Computed values

formula & symmetry & case & method & result & experimental value \\
\hline
EuGdLuO4 & Cmc21 & - & DFT-r2SCAN & density 8.95 g/cm³; energy above competing phases 39 meV/atom; cohesive energy 6.66 eV/atom & - \\
tetragonal PtIn2Te4 & I4/m & - & DFT-r2SCAN & density 6.62 g/cm³; energy above competing phases 59 meV/atom; cohesive energy 3.20 eV/atom & - \\
Ag2MnO2 & C2/m & - & r2SCAN+rVV10 & volume 13.0 Å³/atom & - \\
cubic MgFeRh2 & Fm-3m & - & DFT-r2SCAN & largest atomic moment 3.42 μB; magnetisation 0.92 T; size of the spin polarisation at Fermi level 3 %; lead of parallel spins over the best other order 193 meV per magnetic atom & - \\
monoclinic Li4Ca3Si2N6 & C2/m & - & DFT-r2SCAN & formation energy -1.16 eV/atom & - \\
triclinic Mn2FeTaO6 & P1 & - & r2SCANh & band gap by r2SCANh 1.49 eV; excess of the least direct gap over the band gap by r2SCANh 0.02 eV & - \\
Co2CrTaO6 & R3 & - & DFT-HSE06 & band gap by HSE06 3.62 eV & - \\
Li5CCl & P4/mmm & - & r2SCAN+rVV10 & formation energy -0.31 eV/atom & - \\
tetragonal Na3Mn4P4 & P4mm & - & DFT-r2SCAN & volume 19.8 Å³/atom & - \\
Rb3VF5 & P4/mmm & - & r2SCAN+U & density 4.00 g/cm³; energy above competing phases 4 meV/atom & - \\
tetragonal TlMn2Te2 & I4/mmm & - & DFT-r2SCAN & magnetic moment 0.00 μB/atom & - \\
trigonal TiO2 & P-31m & NM calculation & r2SCAN+U & shear modulus 131 GPa; Young's modulus 332 GPa & TiO2 (phase not stated): shear modulus 111.5 GPa (ceramic, pore-free); TiO2 (rutile, P42/mnm): Young's modulus 283 GPa (ceramic) \\
orthorhombic Ba4Bi2Cu2O9 & Pmmm & - & DFT-r2SCAN & volume 17.4 Å³/atom & - \\
hexagonal K2Mo3Se3 & P-6m2 & - & DFT-r2SCAN & volume 24.6 Å³/atom & - \\
monoclinic Sr2As2O2Se3 & C2/c & - & DFT-r2SCAN & density 4.62 g/cm³; energy above competing phases 7 meV/atom; cohesive energy 4.12 eV/atom & - \\
orthorhombic YRh2PtGa2 & Cmmm & - & DFT-r2SCAN & volume 17.0 Å³/atom & - \\
orthorhombic Ca6PtSn3 & Immm & - & DFT-r2SCAN & volume 29.7 Å³/atom & - \\
tetragonal U3Os3Sb4 & I-42d & - & r2SCAN+rVV10 & density 13.23 g/cm³; energy above competing phases 183 meV/atom; cohesive energy 5.75 eV/atom; states at Fermi level 1.25 per eV per atom & - \\
orthorhombic Rb3CuO3 & Cmcm & - & DFT-r2SCAN & volume 21.4 Å³/atom & - \\
LiTl2Br3 & Cmcm & - & r2SCAN+rVV10 & formation energy -1.20 eV/atom & - \\
orthorhombic Sr2Al2O5 & Ima2 & - & DFT-HSE06 & calculated band gap 4.58 eV & - \\
BaPdF4 & Cmc21 & - & DFT-r2SCAN & volume 16.3 Å³/atom & - \\
tetragonal Si2H2S3 & P-42_1c & - & r2SCAN+D4 & formation energy -0.51 eV/atom & - \\
Co2NbGa & Fm-3m & - & DFT-r2SCAN & lead of parallel spins with both orders on one structure 123.4 meV per magnetic atom; change of the lead of parallel spins for each 1% more volume -3.19 meV per magnetic atom; excess volume of parallel spins over the opposed order -0.96 %; size of the moments with parallel spins over that in the opposed order 0.91 & - \\